With r²SCAN, we obtain for an O atom (bonded to 1 In, 1 Ga and 1 Zn at 1.83 to 2.15 Å) in amorphous In-Ga-Zn oxide (In:Ga:Zn = 1:3:2) (defect-free, quenched sample 5) (remark: such values missed their lab check; a learned potential made the glass) a quadrupole coupling C_Q of ¹⁷O of 5.31 MHz and a field-gradient asymmetry η of 0.52.
Calculations on an O atom (bonded to 2 In, 1 Ga and 1 Zn; 3.83 Å from the defect) at interstitial H (charge -1; as a hydroxyl; nearest metals In at 2.5 Å, Zn at 2.7 Å, In at 2.7 Å, In at 2.8 Å and Zn at 3.1 Å) in amorphous indium gallium zinc oxide with an atomic ratio of In:Ga:Zn = 3:1:1 with HSE06 on r2SCAN geometries (remark: such values missed their lab check; a learned potential made the glass; it may ionize in a larger cell; metals trap two of the electrons, and in HSE06 such forms are almost never as stable as charge +1) yield a quadrupole coupling C_Q of ¹⁷O of -2.22 MHz.
With r²SCAN, we obtain for an O atom (bonded to 1 Ga and 3 Zn; 3.87 Å from the defect) at an O vacancy (charge +2; the missing O was bonded to 1 In, 1 Ga and 2 Zn; nearest metals Zn at 2.0 Å, Ga at 2.1 Å, In at 2.3 Å, Zn at 2.8 Å and Zn at 3.0 Å) in amorphous indium gallium zinc oxide with an atomic ratio of In:Ga:Zn = 5:1:6 (remark: such values missed their lab check; a learned potential made the glass) a quadrupole coupling C_Q of ¹⁷O of 4.05 MHz and a field-gradient asymmetry η of 0.53.
With r2SCAN with semicore states, we obtain for an O atom (bonded to 3 In at 2.04 to 2.06 Å) in amorphous indium gallium zinc oxide with an atomic ratio of In:Ga:Zn = 2:1:1 (undefected host, quenched structure no. 4) (remark: such values missed their lab check; a learned potential made the glass) a quadrupole coupling C_Q of ¹⁷O of 4.79 MHz.